Calculated properties

1. polar orthorhombic (Pca21) HfO2, on a (101) polar-phase template at -1% epitaxial strain, each phase in its own minimum-energy orientation: DFT (LDA) (remark: not checked against measurements) smallest pseudocubic lattice constant 4.928 Å, pseudocubic lattice parameter b_pc, with a_pc ≤ b_pc ≤ c_pc 4.992 Å, longest pseudocubic axis 5.182 Å
2. antipolar Pbca polymorph of HfO2 containing 6.25% lanthanum in its cation sublattice and 3.12% fluorine in its anion sublattice, no applied stress, one SQS realization with cell contents Hf30La2O62F2: DFT (LDA) (remark: not checked against measurements) smallest pseudocubic lattice constant 4.999 Å, pseudocubic lattice parameter b_pc, with a_pc ≤ b_pc ≤ c_pc 5.052 Å, longest pseudocubic axis 5.199 Å
3. Zr-substituted HfO2 with the tetragonal P42/nmc structure and an Zr cation fraction of 25%, no applied stress, one SQS realization with cell contents Hf24Zr8O64: DFT (LDA) smallest pseudocubic lattice constant 5.010 Å, pseudocubic lattice parameter b_pc, with a_pc ≤ b_pc ≤ c_pc 5.010 Å, longest pseudocubic axis 5.104 Å
4. Sc-doped, O-deficient tetragonal ZrO2 (P42/nmc) with Sc on 6.25% of cation sites and compensating vacancies on 1.56% of O sites, no applied stress, one SQS realization with cell contents Zr30Sc2O63: DFT-r2SCAN (remark: not checked against measurements) smallest pseudocubic lattice constant 5.090 Å, pseudocubic lattice parameter b_pc, with a_pc ≤ b_pc ≤ c_pc 5.091 Å, longest pseudocubic axis 5.200 Å
5. antipolar orthorhombic (Pbca) ZrO2 with N on 6.25% of the anion sites and compensating vacancies on 3.12% of the O sites, stress-free, Zr32O58N4 cell: DFT-PBEsol (remark: not checked against measurements) smallest pseudocubic lattice constant 5.048 Å, pseudocubic lattice parameter b_pc, with a_pc ≤ b_pc ≤ c_pc 5.096 Å, longest pseudocubic axis 5.219 Å
6. Ba-doped, O-deficient tetragonal ZrO2 (P42/nmc) with Ba on 3.12% of cation sites and compensating vacancies on 1.56% of O sites, epitaxially strained to the (111) plane of the polar phase at -2% biaxial strain, in its own lowest-energy orientation, single Zr31BaO63 SQS: DFT-PBEsol (remark: not checked against measurements; the tetragonal cell is distorted, and is tetragonal only on average) smallest pseudocubic lattice constant 5.094 Å, pseudocubic lattice parameter b_pc, with a_pc ≤ b_pc ≤ c_pc 5.097 Å, longest pseudocubic axis 5.211 Å
7. monoclinic (P21/c) Hf0.5Zr0.5O2 with Se on 3.12% of the anion sites, no applied stress, one SQS realization with cell contents Hf16Zr16O62Se2: DFT (LDA) (remark: not checked against measurements) smallest pseudocubic lattice constant 5.100 Å, pseudocubic lattice parameter b_pc, with a_pc ≤ b_pc ≤ c_pc 5.197 Å, longest pseudocubic axis 5.215 Å
8. tetragonal (P42/nmc) Hf0.5Zr0.5O2 with Y on 12.5% of the cation sites and Nb on 12.5% of the cation sites, stress-free, one quasi-random Hf12Zr12Y4Nb4O64 cell: r2SCAN+rVV10 (remark: not checked against measurements) smallest pseudocubic lattice constant 5.095 Å, pseudocubic lattice parameter b_pc, with a_pc ≤ b_pc ≤ c_pc 5.108 Å, longest pseudocubic axis 5.188 Å
9. Ba-doped, O-deficient tetragonal Hf0.5Zr0.5O2 (P42/nmc) with Ba on 3.12% of cation sites and compensating vacancies on 1.56% of O sites, epitaxially strained to the (001) plane of the polar phase at 0% biaxial strain, in its own lowest-energy orientation, single Zr16Hf15BaO63 SQS: DFT (LDA) (remark: not checked against measurements; the tetragonal cell is distorted, and is tetragonal only on average) smallest pseudocubic lattice constant 4.999 Å, pseudocubic lattice parameter b_pc, with a_pc ≤ b_pc ≤ c_pc 5.066 Å, longest pseudocubic axis 5.217 Å
10. monoclinic P21/c Hf0.5Zr0.5O2 with 6.25% cation-site La doping and 1.56% of O sites vacant for charge compensation, epitaxially strained to the (111) plane of the polar phase at +2% biaxial strain, in its own lowest-energy orientation, single Hf15Zr15La2O63 SQS: DFT-r2SCAN (remark: not checked against measurements) smallest pseudocubic lattice constant 5.008 Å, pseudocubic lattice parameter b_pc, with a_pc ≤ b_pc ≤ c_pc 5.172 Å, longest pseudocubic axis 5.353 Å
11. antipolar orthorhombic (Pbca) Hf0.5Zr0.5O2 with La on 12.5% of the cation sites, Si on 6.25% of the cation sites and compensating vacancies on 3.12% of the O sites, stress-free, one quasi-random Hf13Zr13La4Si2O62 cell: DFT-PBEsol (remark: not checked against measurements) smallest pseudocubic lattice constant 5.071 Å, pseudocubic lattice parameter b_pc, with a_pc ≤ b_pc ≤ c_pc 5.137 Å, longest pseudocubic axis 5.284 Å
12. antipolar orthorhombic (Pbca) Hf0.5Zr0.5O2, clamped to the polar phase's (111) plane at -1% biaxial strain, in its own lowest orientation, one quasi-random Hf16Zr16O64 cell: DFT-r2SCAN (remark: not checked against measurements) smallest pseudocubic lattice constant 5.015 Å, pseudocubic lattice parameter b_pc, with a_pc ≤ b_pc ≤ c_pc 5.063 Å, longest pseudocubic axis 5.234 Å